Calculated properties

r²SCAN predicts that the (102) surface of AgCd2BS4 (I-42m) has an ionization potential (semilocal DFT) of 5.86 eV and an E_vac − E_CBM (semilocal DFT) of 4.24 eV.
r2SCAN+rVV10 predicts that the (100) surface of MgZnO2 (Pna2_1) (remark: about 0.3 eV more on a face of like energy) has an ionization potential (semilocal DFT) of 6.12 eV and an E_vac − E_CBM (semilocal DFT) of 3.43 eV.
r2SCAN+rVV10 gives the (0001) surface of K2BaO2 (P-3m1) an ionization potential (semilocal DFT) of 1.45 eV and an E_vac − E_CBM (semilocal DFT) of -1.31 eV.
r2SCAN+rVV10 gives the (0001) surface of AgInF6 (R-3) (remark: about 1.8 eV more on a face of like energy) an ionization potential (semilocal DFT) of 8.12 eV and an E_vac − E_CBM (semilocal DFT) of 6.73 eV.
r2SCAN+rVV10 gives the (001) surface of Cd7S6Cl2 (P-4m2) an ionization potential (semilocal DFT) of 7.22 eV and an E_vac − E_CBM (semilocal DFT) of 5.48 eV.
r2SCAN+rVV10 predicts that the (100) surface of Li2SiTeSe2 (Cmc21) (atoms: as cut, against: water) has an ionization potential (semilocal DFT) of 4.88 eV and an E_vac − E_CBM (semilocal DFT) of 2.53 eV.
r2SCAN+U+rVV10 gives the (0001) surface of NiO2 (R-3m) an ionization potential (semilocal DFT) of 8.78 eV and an E_vac − E_CBM (semilocal DFT) of 7.22 eV.
r2SCAN+rVV10 gives the (010) surface of K2GeAs2 (Ibam) an ionization potential (semilocal DFT) of 3.07 eV and an E_vac − E_CBM (semilocal DFT) of 2.01 eV.
r2SCAN+rVV10 predicts that the (001) surface of MgZnAs2 (P2_12_12_1) (against: TiO2) (remark: about 0.3 eV more on a face of like energy) has an ionization potential (semilocal DFT) of 4.32 eV and an E_vac − E_CBM (semilocal DFT) of 3.51 eV.
r2SCAN+rVV10 predicts that the (110) surface of scandium vanadate (Pnma) has an ionization potential (semilocal DFT) of 8.11 eV and an E_vac − E_CBM (semilocal DFT) of 4.50 eV.
r2SCAN+rVV10 predicts that the (0001) surface of NaPrTe2 (R-3m) (remark: about 1.4 eV more on a face of like energy; 4f levels left out) has an ionization potential (semilocal DFT) of 3.61 eV and an E_vac − E_CBM (semilocal DFT) of 2.24 eV.
r2SCAN+rVV10 predicts that the (001) surface of Ba2BiRhO5 (Cmcm) (remark: from the mean of two faces 0.7 eV apart; the crystal distorts in a learned potential) has an ionization potential (semilocal DFT) of 2.48 eV and an E_vac − E_CBM (semilocal DFT) of 2.25 eV.
r2SCAN+rVV10 predicts that the (010) surface of BiSc2SbO8 (Imm2) (remark: about 0.5 eV more on a face of like energy) has an ionization potential (semilocal DFT) of 7.72 eV and an E_vac − E_CBM (semilocal DFT) of 6.91 eV.
r²SCAN predicts that the (0001) surface of Ca4Bi9CdSbO30 (P3) has an ionization potential (semilocal DFT) of 8.01 eV and an E_vac − E_CBM (semilocal DFT) of 6.29 eV.
r2SCAN+rVV10 gives the (001) surface of LiLaBi4O12 (P2_1/m) an ionization potential (semilocal DFT) of 8.18 eV and an E_vac − E_CBM (semilocal DFT) of 6.52 eV.
r2SCAN+rVV10 predicts that the (001) surface of Ag3InF6 (P2_1/c) (remark: about 0.5 eV less on a face of like energy) has an ionization potential (semilocal DFT) of 6.76 eV and an E_vac − E_CBM (semilocal DFT) of 5.55 eV.
r2SCAN+D3 gives the (0001) surface of Li2HfI6 (R-3) an ionization potential (semilocal DFT) of 6.50 eV and an E_vac − E_CBM (semilocal DFT) of 4.04 eV.
r2SCAN+rVV10 predicts that the (10-10) surface of LiLa3SiS7 (P6_3) (against: water) (remark: about 1.1 eV less on a face of like energy) has an ionization potential (semilocal DFT) of 5.92 eV and an E_vac − E_CBM (semilocal DFT) of 3.69 eV.
r2SCAN+rVV10 gives the (101) surface of SnICl (Pnma) an ionization potential (semilocal DFT) of 6.11 eV and an E_vac − E_CBM (semilocal DFT) of 3.49 eV.
r2SCAN+rVV10 gives the (010) surface of Cs7AsTe2 (Cm) (remark: the crystal distorts in a learned potential) an ionization potential (semilocal DFT) of 1.86 eV and an E_vac − E_CBM (semilocal DFT) of 1.26 eV.
r2SCAN+rVV10 gives the (0001) surface of (NH4)2ThW6(S2)6(S6)S2Br14 (R-3) (against: water) an ionization potential (semilocal DFT) of 4.85 eV and an E_vac − E_CBM (semilocal DFT) of 2.34 eV.
r²SCAN predicts that the (201) surface of CaTa2O6 (Pnma) (against: InP) has an ionization potential (semilocal DFT) of 6.80 eV and an E_vac − E_CBM (semilocal DFT) of 2.71 eV.
r2SCAN+rVV10 gives the (0001) surface of BiSbO3(SeO4) (P-3) an ionization potential (semilocal DFT) of 9.41 eV and an E_vac − E_CBM (semilocal DFT) of 6.46 eV.
r2SCAN+rVV10 predicts that the (11-22) surface of BaSiTeO6 (P312) (remark: about 0.5 eV more on a face of like energy) has an ionization potential (semilocal DFT) of 7.13 eV and an E_vac − E_CBM (semilocal DFT) of 2.93 eV.